crystal  symmetry  system  functional  remark  result  measured
magnesium molybdenum nitride (MgMoN₂)  No. 194  Mo-site Ag, 1 in 8  DFT-r2SCAN  -  unit-cell parameter a 2.945 Å; unit-cell parameter c 10.52 Å; average of the 6 shortest interatomic distances from the doping site 2.258 Å; change in cell volume per atom 2.370 %  -
BiI₂Br  No. 1  -  HSE06+D3(BJ)  -  average electron effective mass 0.52 m_0  -
molybdenum aluminum antimonide (MoAlSb)  No. 107  -  DFT-PBEsol  -  DOS within ~0.2 eV of E_F 0.122 states/eV per atom; Hill-averaged shear modulus G_H 123.4 GPa; Young's modulus E in the Hill approximation 293.2 GPa; elastic stiffness c11 283.3 GPa; elastic stiffness c12 96.07 GPa; elastic stiffness c13 84.84 GPa  -
Ca2Rh2In7Sn  Pmm2  middle pair  r²SCAN+rVV10  -  DOS within ~0.4 eV of E_F 0.233 states/eV per atom  -
cesium beryllium fluoride (CsBeF₃)  No. 19  (100) surface plane, 9.6 Å film  DFT-r2SCAN  -  calculated band gap 6.94 eV  -
ordered Hg₀.₄Zn₀.₆Te  No. 160  (112̄0) surface plane, 8.8 Å film  DFT (LDA)  -  electron affinity χ 4.01 eV  -
intermetallic Mg₂Sc₃Pd₄  No. 164  -  r²SCAN+SOC  -  formation energy -0.73 eV atom⁻¹  -
Co3NiMn4  Im-3m  -  DFT-PBEsol  -  formation energy 0.03 eV atom⁻¹  -
rutile VO₂  No. 136  -  DFT-r2SCAN  -  unit-cell parameter a 4.541 Å; unit-cell parameter c 2.829 Å  a = 4.53, c = 2.869 Å (rutile, tetragonal high-temperature phase)
RuIr2NiAl4  P4mm  neutral Ir vacancy (8-fold site), 32-atom cell, from the pure elements  DFT-PBEsol  -  E_f 2.13 eV  -
MgO8Cl2  P21/c  neutral O vacancy (site 4 of 4), 44-atom cell, from the pure elements  DFT-PBEsol  -  E_f 0.92 eV  -
In₃AlP₂SbAs  No. 8  -  DFT (LDA)  doubtful: it includes the strain energy of another functional's geometry  formation energy -0.21 eV atom⁻¹  -
monoclinic wolframite ScNbO₄  -  Sc-site Au, 1 in 4  DFT-HSE06  -  unit-cell parameter a 4.805 Å; length of lattice vector b 5.721 Å; unit-cell parameter c 5.110 Å; average of the 6 shortest interatomic distances from the doping site 2.163 Å; change in cell volume per atom 1.271 %  -
Hf6NiTe2  P31m  Br substituting for Te, 1 in 6  optB88-vdW  -  DOS within ~0.4 eV of E_F 0.681 states/eV per atom  -
HfZrSn  P-62m  -  DFT-PBEsol  -  K_0 121 GPa  -
ruthenium phosphide (RuP₃)  No. 2  (001) surface plane, 10.9 Å film  SOGGA  doubtful: it includes the strain energy of another functional's geometry  E_surf 1.99 J m-2  -
CsScCdBr6  P312  (11-20) surface, 14.0 Å film  DFT-HSE06  doubtful: it includes the strain energy of another functional's geometry  E_surf 0.10 J m-2  -
TaW2Mo2  R-3m  (0001) surface, 13.7 Å film  PBEsol+DMFT  -  largest long-lived d-shell local moment in the paramagnetic state 0.110 μ_B; maximum short-time (τ = 0) d-shell moment 1.788 μ_B; quasiparticle mass enhancement 1.050  -
Sc8As3PSe4  R-3m  -  rVV10  -  DOS within ~0.4 eV of E_F 0.433 states/eV per atom  -
TiAuAl  P-6m2  (11-20) surface, 8.7 Å film  rev-vdW-DF2  -  E_vac − E_F 4.84 eV  -
calcium platinum arsenide (CaPtAs)  No. 187  neutral Pt-on-As antisite defect, 24-atom cell  DFT-r2SCAN  -  DOS within ~0.4 eV of E_F 0.467 states/eV per atom  -
CaIrO3  P6322  Cr substituting for Ir, 1 in 6  DFT (LDA)  -  DOS within ~0.4 eV of E_F 0.421 states/eV per atom; total magnetization of the cell 0.099 μ_B; maximum local spin moment 1.388 μ_B  -
intermetallic FePt₉Ga₂  No. 123  neutral Ga-on-Pt antisite defect (site 3 of 4), 48-atom cell  r²SCAN+rVV10  not the ground state  DOS within ~0.4 eV of E_F 0.543 states/eV per atom; spin polarization near E_F 1.71 %; total magnetization of the cell 20.35 μ_B; maximum local spin moment 3.656 μ_B  -
intermetallic LaSc₂Ga₄  No. 71  (001) surface plane, 8.8 Å film  SG4  -  calculated band gap 0.00 eV  -
ordered In₀.₅Ga₀.₅S  No. 8  -  PET-OMat-S+D3(BJ) (machine-learned potential)  doubtful: it relaxed to a cell whose proportions differ from the given one's by over 8%  Hill-averaged shear modulus G_H 19.64 GPa; Young's modulus E in the Hill approximation 48.74 GPa; Poisson's ratio from the Hill-averaged bulk and shear moduli 0.241  -
ytterbium copper arsenide (YbCuAs₂)  No. 129  (100) surface plane, 9.7 Å film  OFR2  -  E_vac − E_F 4.16 eV  -
cobalt molybdenum phosphide (CoMoP₂)  No. 194  -  DFT-PBEsol  doubtful  DOS within ~0.2 eV of E_F 0.460 states/eV per atom  -
La₂Pt₂Si₃Ge  No. 38  -  DFT-r2SCAN  -  K_0 119 GPa  -
YAu2Ga2  P4/nmm  (100) surface, 8.5 Å film  DFT-r2SCAN  -  average distance from each atom to its closest neighbor 2.682 Å; slab thickness d between the centres of the outermost atoms 8.089 Å; closest atom–atom distance 2.566 Å  -
Li2TlCl3  Immm  -  DFT-PBEsol  -  volume per atom 21.7 Å^3/atom  -
AuAg  P-3m1  (10-11) surface, 9.6 Å film  PBEsol+D3(BJ)  -  E_vac − E_F 4.89 eV  -
CaPtPdIn  F-43m  Hf substituting for Ca, 1 in 8  r²SCAN+SOC  -  ΔE_sub -1.05 eV  -